Calculated properties

* an Al vacancy near the interface of Al2O3 on Al0.25Ga0.75N(0001), 4.1 Å into the Al0.25Ga0.75N from interface 2, the N face, (000-1), of Al0.25Ga0.75N against Al2O3, at a site bonded to 4 N: HSE (remark: one site in one model; a metastable level; the defect moves or rebonds away from this site; this method missed its lab check; includes rebonding) vertical level above valence band of Al0.25Ga0.75N (charge +3 to +2) 2.19 eV, relaxation energy after the vertical transition (charge +3 to +2) 1.10 eV, vertical level above valence band of Al0.25Ga0.75N (charge +2 to +3) 0.01 eV, relaxation energy after the vertical transition (charge +2 to +3) 1.08 eV, mass-weighted displacement ΔQ between the charge states (+3/+2) 3.9 amu^½ Å